Simulation summary

Compound  Symmetry  System  Theory  Result
TeSO4  Cc  -  DFT (r2SCAN)  single-crystal elastic constant C11 64.1 GPa; single-crystal elastic constant C12 6.3 GPa; single-crystal elastic constant C13 20.8 GPa; single-crystal elastic constant C22 72.5 GPa; single-crystal elastic constant C23 -0.7 GPa; single-crystal elastic constant C33 41.9 GPa
LiOH·H2O  C2/m  electrons  r2SCAN + SOC  absolute Seebeck coefficient S(T = 900 K) at doping level N = 1e+18 cm⁻³ -562 uV/K; absolute Seebeck coefficient S(T = 900 K) at doping level N = 1e+19 cm⁻³ -365 uV/K; absolute Seebeck coefficient S(T = 900 K) at doping level N = 1e+20 cm⁻³ -179 uV/K